Q: What does SOGGA give for a neutral S-on-Pb antisite (S_Pb) in PbCdSnS3 (space group P3m1, No. 156) (24-atom supercell, elemental reference states)?
A: The defect formation energy is 1.6 eV.

Q: What does DFT-PBEsol give for a neutral F self-interstitial (F_i) in sodium hexafluorobismuthate (space group R-3, No. 148) (32-atom supercell, elemental reference states) (remark: doubtful: it relaxed to a cell whose proportions differ from the given one's by over 8%)?
A: The defect formation energy is 0.9 eV.

Q: What does DFT-PBEsol give for CaHf2Ir2 (space group I4/mmm) (remark: without LO-TO splitting)?
A: The top optical phonon is 204 cm⁻¹.

Q: What does PET-OMat-S (machine-learned potential) give for HfZr6Ti5Fe2Se4 (space group Cm, No. 8)?
A: The energy of formation is -0.6 eV per atom.

Q: What does vdW-DF-C09 give for the (11-20) surface plane of CoPdNi2 (space group P-6m2, No. 187) (5.1 Å thick)?
A: The density of states within about 0.2 eV of the Fermi level is 1.358 states/eV per atom, the spin polarisation near the Fermi level is -81.49 % and the largest spin moment on one atom is 1.902 μB.

Task: estimate the PBEsol+DMFT result for F substituting for N (F_N) in TiZrCN (space group R3m, No. 160) (1/7 substitution).
Answer: largest lasting moment of a d shell in the paramagnet 0.066 μB and largest instantaneous moment of a d shell 1.492 μB

Q: What does MACE-MPA-0 (machine-learned potential) give for Fe12Pd3Pt (space group Im-3m, No. 229)?
A: The volume is 13 Å³ per atom.

Task: estimate the DFT (r2SCAN) result for the (11-20) surface plane of In2Al2P3As (space group P3m1, No. 156) (4.0 Å thick).
Answer: ionization potential 5.9 eV

Task: estimate the hybrid DFT (HSE06) result for the (100) surface plane of GaAl2PSb2 (space group Imm2, No. 44) (6.3 Å thick).
Answer: calculated band gap 0.8 eV

Task: estimate the EV93 result for a neutral As interstitial in Ga3AlN3As (space group Pm) (32-atom cell).
Answer: density of states within about 0.4 eV of the Fermi level 0.106 states/eV per atom

Task: estimate the vdW-DF-C09 result for Ir2CuZn5 (space group I4/mmm, No. 139) (remark: doubtful).
Answer: density of states within about 0.4 eV of the Fermi level 0.340 states/eV per atom

Task: estimate the hybrid DFT (HSE06) result for a neutral Pd-on-In antisite (Pd_In) in Mg3Rh2PdIn3 (space group P-62m, No. 189) (27-atom supercell, elemental reference states) (remark: doubtful: it includes the strain energy of another functional's geometry).
Answer: defect formation energy 0.0 eV

Q: What does SevenNet-l3i5 (machine-learned potential) give for Sr8RuIrO12 (space group R-3)?
A: The shear modulus (Hill average) is 42.55 GPa, the Young's modulus (Hill average) is 110.6 GPa, the highest zone-centre vibration of the computed cell is 539.2 cm⁻¹, the energy of mixing from Sr4IrO6 and Sr4RuO6 in the R-3c structure is -0.094 meV/atom, the Poisson's ratio (Hill average) is 0.299 and the longitudinal speed of sound in a polycrystal is 5.025 km/s.

Task: estimate the r²SCAN+rVV10 result for a neutral Ca-on-Cr antisite in CaCrP2O7 (space group P-1) (44-atom cell) (remark: not the ground state).
Answer: calculated widest gap near the Fermi level 1.776 eV and calculated gap between filled and empty levels 1.776 eV

Task: estimate the DFT (r2SCAN) result for In substituting for Ag (In_Ag) in SrLa2Ag2Al7 (space group C2/m, No. 12) (1/6 substitution).
Answer: lattice constant a 9.955 Å, lattice constant b 5.747 Å, lattice constant c 9.640 Å, mean distance from the doped site to its 6 nearest neighbours 2.854 Å and change in volume per atom 1.036 %

Task: estimate the MVS result for the (010) surface plane of TaMoN (space group Cm, No. 8) (5.9 Å thick) (remark: doubtful: the cells may differ in a second way, such as a distortion that only some of them made, so their differences needn't come from the stated change).
Answer: work function 3.0 eV

Q: What does DFT (r2SCAN) give for vanadium substituting for Ti (next to 8 Mn) in Ti4Mn3Fe (space group P4/mmm, No. 123) (1/16 substitution) (remark: doubtful)?
A: The substitution energy is -0.2 eV.

Task: estimate the DFT-PBEsol result for a neutral Cd vacancy (V_Cd) in Yb5Cu2Cd (space group I4/mcm, No. 140) (32-atom supercell, elemental reference states).
Answer: defect formation energy 1.5 eV

Task: estimate the HSE12s result for the (11-20) surface of HfTaGaC (space group P-3m1) (7.9 Å film).
Answer: density of states within about 0.2 eV of the Fermi level 0.400 states/eV per atom

Task: estimate the hybrid DFT (HSE06) result for a neutral I vacancy (V_I) (2-fold site) in RbMnI3 (space group P-1, No. 2) (simulation box of 30 atoms).
Answer: calculated gap between filled and empty levels 2.237 eV, net spin moment of the cell 1 μB and largest spin moment on one atom 4.649 μB

Task: estimate the r²SCAN+D4 result for a neutral Ba vacancy (V_Ba) in barium indate (space group Pmm2, No. 25) (simulation box of 36 atoms) (remark: doubtful: the moment doesn't fit the electron count, so bands are partly filled on this k-mesh).
Answer: net spin moment of the cell 1.556 μB and largest spin moment on one atom 0.276 μB

Task: estimate the DFT (LDA) result for a neutral Ni-on-Rh antisite (Ni_Rh) (site 1 of 2) in RuRh2NiAl4 (space group Amm2, No. 38) (simulation box of 32 atoms).
Answer: density of states within about 0.4 eV of the Fermi level 0.364 states/eV per atom

Task: estimate the MACE-MPA-0 (machine-learned potential) result for RbLi2SbBr6 (space group R-3, No. 148).
Answer: bulk modulus 15 GPa

Q: What does PBEsol+DMFT give for Ni substituting for Al in MoSi2-type Au2Al (space group I4/mmm) (1 in 9)?
A: The largest lasting moment of a d shell in the paramagnet is 0.315 μB and the largest instantaneous moment of a d shell is 0.971 μB.